DFT results

Crystal & Space group & System & Theory & Remark & Result \\
\hline
GeMoO4 & No. 109 & - & PBEsol & - & density of states within about 0.4 eV of the Fermi level 0.335 states/eV per atom; spin polarisation near the Fermi level 7.57 %; shear modulus (Hill average) 110.7 GPa; Young's modulus (Hill average) 285.4 GPa; elastic constant C11 437.0 GPa; elastic constant C12 37.52 GPa \\
Ag2Au4In & No. 8 & - & vdW-DF2 & - & density of states within about 0.4 eV of the Fermi level 0.321 states/eV per atom \\
In4NSbAs2 & Pm & - & r2SCAN+D3(BJ)-ATM & - & density of states within about 0.4 eV of the Fermi level 0.096 states/eV per atom; energy of mixing from In4NAs3 and In4NSb3 in the Pmm2 structure 20.82 meV/atom \\
Y2ZnAl3 & No. 194 & - & vdW-DF3-opt2 & - & density of states within about 0.4 eV of the Fermi level 0.632 states/eV per atom \\
Ti2WMoS2Se6 & No. 25 & -1% (010) biaxial strain & vdW-DF-cx & - & density of states within about 0.4 eV of the Fermi level 0.563 states/eV per atom \\
W2Mo2Si7Ge & No. 107 & - & r2SCAN+rVV10 & - & density of states within about 0.4 eV of the Fermi level 0.106 states/eV per atom \\
Y3Zr2TiN6 & No. 12 & - & PBEsol & - & density of states within about 0.4 eV of the Fermi level 0.283 states/eV per atom; shear modulus (Hill average) 155.8 GPa; Young's modulus (Hill average) 377.6 GPa; highest zone-centre vibration of the computed cell 574.3 cm⁻¹; energy of mixing from YTiN2 and YZrN2 in the R-3m structure 14.34 meV/atom; Poisson's ratio (Hill average) 0.212 \\
ZrPt6Si4 & P-6m2 & - & PBEsol & doubtful: the average over energy may be far from the value at the Fermi level itself, and can even change the other way & density of states within about 0.4 eV of the Fermi level 0.356 states/eV per atom \\
Ta2Nb & C2/m & - & PBEsol & - & density of states within about 0.4 eV of the Fermi level 1.350 states/eV per atom \\
CrFe2ScN & No. 123 & - & r2SCAN+SOC & - & density of states within about 0.4 eV of the Fermi level 0.578 states/eV per atom; largest spin moment on one atom 2.271 μB; largest orbital moment on one atom, in size 0.034 μB \\
WTe3Se8 & No. 166 & under 4 GPa & HISS & - & density of states within about 0.4 eV of the Fermi level 0.281 states/eV per atom \\
Y6In2GaP3 & C2/m & +1% biaxial strain in the (010) plane, other dimensions held & r2SCAN & - & density of states within about 0.4 eV of the Fermi level 0.443 states/eV per atom; energy relative to the unstrained cell 2.408 meV/atom; mean in-plane stress, positive in tension 1.479 GPa \\
Ag2PbSTe2 & No. 36 & - & r2SCAN & - & density of states within about 0.4 eV of the Fermi level 0.503 states/eV per atom \\
MgScNi4 & F-43m & - & PBEsol+SOC & - & density of states within about 0.4 eV of the Fermi level 0.850 states/eV per atom \\
La4SeO & No. 8 & - & HSE03 & - & density of states within about 0.4 eV of the Fermi level 0.914 states/eV per atom \\
SrZn4Pd & No. 187 & - & r2SCAN & - & density of states within about 0.4 eV of the Fermi level 0.469 states/eV per atom; highest zone-centre vibration of the computed cell 203.3 cm⁻¹; energy of mixing from SrZn5 and SrPd5 in the P6/mmm structure -114.0 meV/atom \\